bare Mo(110), band of the rock of CH3 bonded to C (mixed with the C-C stretch of CH3 bonded to C; wag of CH2 bonded to C and three Mo; the 3rd highest in wavenumber of 5 such; one mode per cell) at the reacting site after the step ZnEt2 → ZnEt* + Et*, 1.1 nm² cell by r²SCAN+rVV10 (remark: such values missed their lab check in r2SCAN+rVV10; the product may have lower forms) => harmonic frequency ω 1046 cm^-1, vibrational wavenumber in the harmonic approximation with hydrogen exchanged for deuterium 765 cm^-1
hydroxyl-terminated hexagonal La$_2$O$_3$(0001) with a surface OH density of 10.0 nm⁻², band of the bend of OH bonded to Hf and two La (the highest in wavenumber of 4 such; one mode per cell) at the reacting site before the step O-HfCl3* + H2O → O-HfCl2(OH)* + HCl (earlier: HfCl4 binds at O-H and loses Cl as HCl), simulation cell of 1.2 nm² by rev-vdW-DF2 (remark: such values missed their lab check in r2SCAN+rVV10; one of several forms of this termination) => harmonic frequency ω 824 cm^-1
OH-terminated amorphous InGaZnO$_4$ (6.9 OH nm⁻²), band of the bend of OH bonded to In and Zn (the lower in wavenumber of 2 such; one mode per cell) at the reacting site before the step O-H* + O-SiH2(NEt2)* → (O)2SiH2* + HNEt2 (earlier: SiH2(NEt2)2 binds at O-H and loses NEt2 as HNEt2), simulation cell of 1.2 nm² by PBEsol (remark: such values missed their lab check in r2SCAN+rVV10; one small patch, and a learned potential made the glass; less sure, as it couples to atoms that were held) => harmonic frequency ω 708 cm^-1
α-cristobalite SiO2(101) with 4.9 single silanols per nm², band of the torsion of OH bonded to Ru (mixed with the torsion of OH bonded to Si; one mode per cell) at the reacting site after the step O-Ru(C5H5)* + H2O → O-Ru(OH)* + CpH (earlier: RuCp2 binds at O-H and loses Cp as CpH), 1.6 nm² cell by rev-vdW-DF2 (remark: such values missed their lab check in r2SCAN+rVV10; the product may have lower forms; less sure, as it couples to atoms that were held) => harmonic frequency ω 435 cm^-1
clean germanium (100) surface with p(2×2) dimer buckling, band of the rock of CH3 bonded to N (mixed with the antisymmetric N-C stretch of CH3 bonded to N; the 4th highest in wavenumber of 4 such; one mode per cell) at the reacting site after the step SiMe3(NMe2) → SiMe3* + NMe2*, simulation cell of 1.3 nm² by rev-vdW-DF2 (remark: the product may have lower forms) => harmonic frequency ω 1036 cm^-1
β-Si$_3$N$_4$(0001) with no adsorbed species, band of the symmetric C-H stretch of CH3 bonded to N (one mode per cell) at the reacting site after the step SiMe3(NMe2) → SiMe3* + NMe2*, simulation cell of 1.5 nm² by rev-vdW-DF2 (remark: such values missed their lab check in r2SCAN+rVV10; the product may have lower forms) => harmonic frequency ω 2894 cm^-1
hydroxylated α-Al$_2$O$_3$(0001) slab bearing 15.3 bridging OH per square nanometer of surface, gain peak (mostly the umbrella of CH3 bonded to Al; the lower in wavenumber of 2 such) in the infrared difference spectrum (after less before, reacting groups only, field normal to the surface, 20 cm-1 line width) of the step O-SiMe3* + Al2Me6 → O-Al2Me5* + SiMe4 (earlier: SiMe3(NMe2) binds at O-H and loses NMe2 as HNMe2), simulation cell of 1.4 nm² by r²SCAN+rVV10 (remark: such values missed their lab check in r2SCAN+rVV10; the product may have lower forms) => harmonic frequency ω 1210 cm^-1
zinc-blende InP [F-43m], Si on P's site, charge -1, Td symmetry, local vibrational mode: the only one, 3-fold degenerate by RPBE at r²SCAN's lattice => harmonic vibrational frequency (64-site supercell, single k-point) 367 cm^-1
bare (10$\bar{1}$0) surface of GaN, band of the symmetric C-H stretch of CH3 bonded to Si (the lower in wavenumber of 2 such; one mode per cell) at the reacting site after the step SiMe3(NMe2) → SiMe3* + NMe2*, simulation cell of 1.0 nm² by r²SCAN+rVV10 (remark: the product may have lower forms) => harmonic frequency ω 2962 cm^-1, anharmonic wavenumber ν̃_anh (Morse approximation) 2832 cm^-1, vibrational wavenumber in the harmonic approximation with hydrogen exchanged for deuterium 2134 cm^-1
cubic yttrium sesquioxide [Ia$\bar{3}$, #206], N substituting for O complexed with an O-site vacancy (NO–VO), charge 0, C1 symmetry, local vibrational mode: the only one, mainly a stretch of Y-N by r2SCAN (remark: its lab check passed, but had no case like this; may lie within the host's longitudinal optical band) => harmonic frequency ω 645 cm^-1, harmonic frequency ω with nitrogen-15 substituted for the defect's nitrogen-14 atom 631 cm^-1
bare Ir(111), band of the C-O stretch of CO bonded to Co and Ir (one mode per cell) at the reacting site after the step CoCp(CO)2 → Co(C5H5)(CO)* + CO*, 1.0 nm² cell by r²SCAN+rVV10 (remark: such values missed their lab check in r2SCAN+rVV10; the product may have lower forms) => harmonic frequency ω 1837 cm^-1, vibrational wavenumber in the harmonic approximation with hydrogen exchanged for deuterium 1837 cm^-1
wurtzite aluminium nitride [P6$_3$mc, #186], B substituting for Al complexed with Zr substituting for Al (BAl–ZrAl), charge +1, C1 symmetry, local vibrational mode: the highest of 3 found about its light atoms, in a phonon gap by r2SCAN (remark: its lab check passed, but had no case like this; the structure may be metastable in r2SCAN; the defect has a further local mode, which wasn't calculated) => harmonic frequency ω 608 cm^-1
4H-carborundum, B substituting for Si complexed with Mg substituting for Si (BSi–MgSi), 4H polytype, charge 0, C1 symmetry, local vibrational mode: the 2nd highest of 3, in a phonon gap by RPBE at r²SCAN's lattice (remark: its lab check passed, but had no case like this; the ground state's spin is unsure) => harmonic frequency ω 694 cm^-1
hydroxylated monoclinic HfO2(-111), with 2.3 terminal OH and 2.3 bridging OH per nm², band of the antisymmetric stretch of H bonded to Hf and Si (mixed with the symmetric stretch of H bonded to Hf and Si; the higher in wavenumber of 2 such; one mode per cell) at the reacting site after the step O-H* + SiH3(NSi2H6) → O-SiH3* + disilazane, 1.3 nm² cell by rev-vdW-DF2 (remark: such values missed their lab check in r2SCAN+rVV10; the product may have lower forms) => harmonic frequency ω 1633 cm^-1
W(110) bearing 0.5 ML O at threefold hollow sites in a (2×1) arrangement, band of the W-O stretch of O bonded to Hf and three W (the 2nd highest in wavenumber of 3 such; one mode per cell) at the reacting site after the step HfCl4 → HfCl3* + Cl*, simulation cell of 1.1 nm² by r²SCAN+rVV10 (remark: such values missed their lab check in r2SCAN+rVV10; the product may have lower forms) => harmonic frequency ω 524 cm^-1
p(2×2)-O on Ru(0001) at a quarter monolayer in hcp hollows, gain peak (mostly the antisymmetric C-H stretch of CH3 bonded to Pt) in the infrared difference spectrum (after less before, reacting groups only, field normal to the surface, 20 cm-1 line width) of the step Pt(MeCp)Me3 → Pt(MeCp)Me2* + Me*, simulation cell of 1.0 nm² by r²SCAN+rVV10 (remark: such values missed their lab check in r2SCAN+rVV10; the product may have lower forms) => harmonic frequency ω 3091 cm^-1
otherwise H-passivated Si(001)-(2×1) surface, band of the symmetric Ge-H stretch of GeH2 bonded to two Ge (one mode per cell) at the reacting site after the step Ge2H6(g) → Ge2H5* + H* (at the two atoms of one dimer (bare Ge and bare Ge)), simulation cell of 2.4 nm² by PBEsol (remark: the product may have lower forms) => harmonic frequency ω 2045 cm^-1
rutile GeO2 [P42/mnm], F on O's site next to N on O's site, charge 0, C2v symmetry, local vibrational mode: the highest of 2 by HSE06 at r²SCAN's lattice (remark: its lab check passed, but had no case like this; may lie within the host's longitudinal optical band) => harmonic frequency ω 917 cm^-1
ordered Hf$_{0.5}$Zr$_{0.5}$O$_2$ [Pc, #7], C substituting for O complexed with La substituting for Zr (CO–LaZr), polar orthorhombic phase, Hf and Zr in alternate (001) planes, charge 0, at a 3-fold site of O, C1 symmetry, local vibrational mode: the only one, mainly a stretch of O-C by PBEsol at r²SCAN's lattice (remark: its lab check passed, but had no case like this) => harmonic frequency ω 957 cm^-1
clean Rh(111) surface, band of the symmetric C-H stretch of CH3 bonded to C (the lower in wavenumber of 2 such; one mode per cell) at the reacting site after the step ZnEt2 → ZnEt* + Et*, simulation cell of 1.0 nm² by r²SCAN+rVV10 (remark: such values missed their lab check in r2SCAN+rVV10; the product may have lower forms) => harmonic frequency ω 2901 cm^-1, anharmonic wavenumber ν̃_anh (Morse approximation) 2759 cm^-1, vibrational wavenumber in the harmonic approximation with hydrogen exchanged for deuterium 2087 cm^-1
molybdenite (moly disulfide) [P6$_3$/mmc, #194], Mo-site vacancy complexed with H at an interstitial site (V$_\text{Mo}$–H$_\text{i}$), 2H polytype, at the measured lattice, charge -3, Cs symmetry, local vibrational mode: the 2nd highest of 3, a bend or wag of H across its bond to S by RPBE (remark: the structure may be metastable in r2SCAN) => harmonic frequency ω 663 cm^-1
one-third dissociated H$_2$S monolayer on zinc-blende ZnS(110) (one molecule per surface Zn, fragments SH and H), band of the bend of SH bonded to three Zn (the higher in wavenumber of 2 such; one mode per cell) at the reacting site before the step S-H* + HfCl4 → S-HfCl3* + HCl, simulation cell of 1.2 nm² by rev-vdW-DF2 => harmonic frequency ω 597 cm^-1
bare Al(111), band of the antisymmetric deformation of CH3 bonded to Al (mixed with the antisymmetric deformation of CH3 bonded to Si; 2 modes per cell) at the reacting site after the step SiMe3* → SiMe2* + Me* (earlier: SiMe3(NMe2) dissociates at its bond to NMe2), 1.1 nm² cell by r²SCAN+rVV10 (remark: such values missed their lab check in r2SCAN+rVV10; the product may have lower forms) => intensity-weighted mean harmonic frequency 1430 cm^-1, vibrational wavenumber in the harmonic approximation with hydrogen exchanged for deuterium 1035 cm^-1
β-Ga2O3 [C2/m], Be on Ga's site next to Fe on Ga's site, charge +1, at a 4-fold site of Ga and a 6-fold site of Ga, C1 symmetry, local vibrational mode: the 2nd highest of 2 by PBEsol at r²SCAN's lattice (remark: its lab check passed, but had no case like this; may lie within the host's longitudinal optical band) => harmonic frequency ω 847 cm^-1